We ran r²SCAN+rVV10 on RbBr2Cl (Pnma) and found that its density is 3.68 g/cm³, its energy above competing phases is -20 meV/atom and its cohesive energy is 2.47 eV/atom.
When Pb3MgNb2O9 (P-3m1) (gap: HSE06, wavelength: 589, thickness: 500) is calculated with HSE06 (with PBE's spin-orbit coupling added), the calculated excess of the least direct gap over the band gap with spin-orbit coupling is 0.00 eV.
When orthorhombic SrSnO3 (Pnma) (carriers: holes) is calculated with HSE, the hole mass in HSE06, in the lightest direction is 1.89 mₑ, the hole mass in HSE06, in the heaviest direction is 2.22 mₑ, the density-of-states mass of the holes in HSE06 is 3.61 mₑ, the assured density-of-states mass of the holes in HSE06 is 2.49 mₑ, the complexity factor of the holes in HSE06 is 2.4 and the assured complexity factor of the holes in HSE06 is 1.6.
We ran Boltzmann equation in r²SCAN on Sc2MgS4 (P-3m1) (temperature: 300) and found that its mean lattice thermal conductivity at 300 K by the Boltzmann equation in r2SCAN is 7.60 W/(m K), its lattice thermal conductivity in r2SCAN at 300 K in the worst direction is 5.79 W/(m K), its ratio of the lattice thermal conductivity in r2SCAN at 300 K in the best direction to that in the worst is 1.5, its mean width of the phonons, as a share of their frequency, in r2SCAN at 300 K is 1.3 % and its share of the lattice thermal conductivity that is tunnelling between modes at 300 K by the Boltzmann equation in r2SCAN is 5 %.
When Ca8As (P-3m1) is calculated with r²SCAN, the largest atomic moment is 0.08 μB.
When ZnGa2O4 (I-42d) is calculated with r²SCAN, the net magnetic moment is 0.00 μB/atom.
We ran HSE on MgLi4SeS2 (R3m) and found that its calculated band gap is 4.18 eV.
We ran r²SCAN+rVV10 on Zn3TeO6 (R3) and found that its density-of-states mass of the electrons is 0.26 mₑ, its electron mass in the lightest direction is 0.27 mₑ, its electron mass in the heaviest direction is 0.27 mₑ, its electrons' distance to the next band at their edge is 4.42 eV, its density-of-states mass of the holes is 6.19 mₑ and its hole mass in the lightest direction is 2.74 mₑ.
When Cu3Ba2P4 (Ibam) is calculated with r²SCAN, the density is 5.47 g/cm³, the energy above competing phases is -23 meV/atom, the cohesive energy is 3.99 eV/atom and the states at Fermi level is 0.28 per eV per atom.
We ran at 2090 nm, r²SCAN carried to HSE06's gap by Miller's rule on Mg2AlSbTe2 (Imm2) (wavelength: 2090) and found that its largest phase-matched effective d at 2090 nm is 14.04 pm/V, its phase-matched d²/n³ at 2090 nm is 12.181 pm²/V², its powder's d at 2090 nm is 19.95 pm/V and its largest d for like polarisations at 2090 nm is 29.14 pm/V.
When In2TeSe2 (R3m) is calculated with r²SCAN+rVV10, the density is 5.76 g/cm³, the energy above competing phases is 23 meV/atom and the cohesive energy is 3.20 eV/atom.
We ran r²SCAN on Na2PdH4 (I4/mmm) and found that its formation energy is -0.28 eV/atom.
We ran GGA-PBEsol on InCoSc2 (P4/mmm) and found that its density is 6.01 g/cm³ and its states at Fermi level is 0.46 per eV per atom.
We ran r²SCAN+rVV10 on Li2SbTe9 (P-3m1) and found that its width of the hyperbolic range of photon energy is 0.00 eV, its chroma C* is 1, its lightness L* is 83, its redness a* is 1, its yellowness b* is 0.00 and its least plasma energy over polarisations is 5.38 eV.
When Hf2Si (I4/mcm) is calculated with GGA-PBEsol, the density is 11.73 g/cm³ and the states at Fermi level is 0.43 per eV per atom. Experiment gives it a density of 11.7 g/cm³ (C16, X-ray density).
When Au2Ba3F4 (I4/mmm) is calculated with HSE, the calculated least direct gap is 2.23 eV.
We ran r²SCAN on Nb2AgNaO6 (Pmc21) and found that its formation energy is -2.41 eV/atom.
When AgSbS2 (Fdd2) is calculated with r²SCAN+rVV10, the mean electron effective mass is 0.38 m_e.
When TcPt8 (I4/mmm) is calculated with r²SCAN, the net magnetic moment is 0.31 μB/atom.
We ran r²SCAN on Rh2LiAs (Fm-3m) and found that its density is 9.41 g/cm³, its energy above competing phases is -36 meV/atom, its cohesive energy is 4.40 eV/atom and its states at Fermi level is 0.35 per eV per atom.
When NbHgO3 (C2/m) is calculated with r²SCAN, the electronic permittivity is 4.55.
We ran r²SCAN on Y2In4O9 (P-3c1) and found that its hole mass in the heaviest direction is 12.23 mₑ, its holes' distance to the next band at their edge is 0.05 eV, its electrons' least distance to the next band, among the states near their edge is 0.71 eV, its holes' least distance to the next band, among the states near their edge is 0.00 eV, its distance from the electrons' edge to the other spin's is 0.00 eV and its distance from the holes' edge to the other spin's is 0.00 eV.
When Heusler AlPt2Sc is calculated with r²SCAN, the width of the hyperbolic range of photon energy is 0.00 eV, the chroma C* is 33, the lightness L* is 78, the redness a* is 14, the yellowness b* is 30 and the least plasma energy over polarisations is 6.45 eV.
We ran r²SCAN on La2C2H (C2/c) and found that its volume is 19.1 Å³/atom.